We ran r²SCAN on heavily indium-doped 4H-SiC (P6_3mc) with 0.781% carbon-site substitution (3.8×10²⁰ cm⁻³) (periodic supercell, dopant charge state q = 0, h site next to 4 Si, undoped r2SCAN cell parameters, site point group 3m, SOC not included) (remark: not checked against measurements; another form is close in energy, and other methods may prefer it) and found that its calculated mean energy of the lowest minority-spin In p level in the gap (above the valence band edge) is 1.13 eV, its calculated bottom of the lowest minority-spin In p level in the gap (above the valence band edge) is 1.10 eV, its calculated top of the lowest minority-spin In p level in the gap (above the valence band edge) is 1.15 eV, its filling of the lowest minority-spin In p level in the gap is 100 % and its share on In of the lowest minority-spin In p level in the gap is 31 %.